DFT results

CaTlI3 (P21/m), sheet, 2 layers
functional: vdW-DF-cx
conduction-band effective mass: 0.97 mₑ

V2CSi (P63/mmc, hexagonal), C_Si×, 32-atom supercell, referenced to the pure elements
functional: r²SCAN
defect formation energy: 2.66 eV